{"compound": "rutile (TiO2)", "system": "nickel at the titanium position (Ni_Ti), charge 0, atom: Ti with 6 O at 1.93 to 2.00 Å, 3.5 Å from the defect", "method": "r2SCAN", "remark": "metastable, as the same atoms form a lower defect; the ground state's spin is unsure", "ground-state Bader charge of Ti [e]": 2.34, "defect-induced change in the Bader charge on titanium [e]": -0.01}